Computed values

HfO<sub>4</sub>Zr (Pc, #7), substitutional Ta on the Hf site, polar orthorhombic phase, Hf and Zr in alternate (001) planes, charge -2, spin 1/2, about C1 symmetry, nucleus: Ta with 6 O at 2.06 to 2.36 Å, part of the defect and with the most spin / DD-PBE0 on HSE06 geometries (remark: transition-metal guests' couplings missed their lab check; this charge is never the stable one; much of the isotropic part may be the PAW potential's error; the PAW potential made test molecules' isotropic parts too large; the orbital term is left out, and may be large; the isotropic part lacks core polarization) / isotropic hyperfine interaction parameter for tantalum-181: -258 MHz